First-principles data

Crystal	Case	Method	Remark	Surface energy γ [J m⁻²]
(0001) surface of layered hexagonal (P63/mmc) ZnO	bare, lowest termination found	r2SCAN+rVV10	not checked against measurements	0.73